Calculated properties

CuCoAl (P-62m, No. 189)
functional: SevenNet-l3i5 (machine-learned potential)
C44: 24.08 GPa
Poisson's ratio (Voigt–Reuss–Hill average): 0.375
aggregate compressional wave velocity V_P: 5.309 km/s
isotropic aggregate V_S: 2.377 km/s
Debye temperature from elastic constants: 346.3 K